formula	method	remark	result
melt-quenched amorphous Zn$_{0.64}$Ga$_{0.14}$Si$_{0.14}$Sn$_{0.08}$O$_{1.29}$	r2SCAN with HSE06's shift	a learned potential made the glass	refractive index at 633 nm 1.902
melt-quenched amorphous Hf$_{0.53}$Al$_{0.47}$O$_{x}$N$_{y}$ (N/(N+O) = 0.2)	r2SCAN with HSE06's shift	a learned potential made the glass	calculated Tauc gap 4.18 eV; refractive index at 633 nm 2.061
melt-quenched amorphous In$_{0.74}$Si$_{0.26}$O$_{1.63}$	r2SCAN+rVV10	a learned potential made the glass	density 5.830 g cm⁻³; Young's modulus (Y) 98.6 GPa; average cation coordination number 5.29; bond length averaged over all bonds 2.054 Å; ΔE$_{f}$ -2.13 eV per atom
melt-quenched amorphous Al$_{0.61}$Hf$_{0.17}$La$_{0.14}$Nb$_{0.08}$O$_{1.665}$	r²SCAN	a learned potential made the glass	dielectric constant κ (static) 14.4